First-principles data

crystal	space group	system	method	remark	result	experimental value
InSc2YN4	Pmmm	+3% (100) biaxial strain, out-of-plane dimension fixed	MACE-MPA-0 (machine-learned potential)	-	ΔE vs. the undeformed cell 28.39 meV atom⁻¹; average in-plane normal stress (+ tensile, − compressive) 11.04 GPa	-
TiSeTe	-	sheet	PBEsol	doubtful	work function Φ 4.88 eV	-
NaNbO3	Amm2	-3% uniaxial strain along [010]	PBEsol	-	ΔE vs. the undeformed cell 7.071 meV atom⁻¹; σ_uniaxial (tensile > 0) -6.144 GPa	-
RuS2	Pnnm	-	PBEsol	-	calculated smallest direct gap 1.332 eV	RuS2 (Pa-3): smallest direct gap = 1.85 eV
GaInSc2O6	P-6m2	-	PBE	-	atomic volume 12.4 Å³ per atom	-
V3Al3As8	R3	-	PBE	doubtful: it includes the strain energy of another functional's geometry	E_form 0.02 eV per atom	-
PbSnSe2	R-3m	-	PBEsol	-	mass density 7.343 g/cc; average nearest-neighbour interatomic distance 2.997 Å; unit-cell parameter a 4.259 Å; lattice constant c 20.89 Å; average Se-site bond length (6 nearest neighbors) 3.013 Å	-
Al2Ga3InN6	Pm	-	LAK	doubtful	directional harmonic mean hole mass ⟨1/m_h*⟩⁻¹ 0.639 m0	-
Fe2OTe	P21/m	-	PBE	-	magnetization M 0.21 Bohr magnetons per atom	-
ScLuB2S6	R-3	-	WC	doubtful: it includes the strain energy of another functional's geometry	E_form -1.13 eV per atom	-
FeNi3	R-3m	at 6 GPa	WC	-	calculated energy band gap 0.00 eV	-
Al5P3Sb2	R3m	-	SCAN	-	average electron effective mass 0.34 m0	-
TiNbSr2O6	P4/mmm	-0.5% equibiaxial strain in (001)	PBEsol	-	out-of-plane strain ε_⊥ for the (001) orientation 0.267 %	-
SiCO4	Cmmm	-	PBE+D3(BJ)	-	lowest optical phonon frequency at Γ (imaginary shown as negative) -724.4 cm⁻¹	-
ThCr2Si2-type Fe2BaAs2	-	uniaxial [001] strain of +0.8%	PBEsol	-	D(E) averaged from about 0.2 eV below to about 0.2 eV above E_F 0.648 states/eV per atom; ΔE vs. the undeformed cell 0.257 meV atom⁻¹; σ_uniaxial (tensile > 0) 0.432 GPa	-
cubic spinel Ge3N4	-	uniaxial [001] strain of +1.5%	HSE06@PBE	-	calculated energy band gap 3.20 eV	-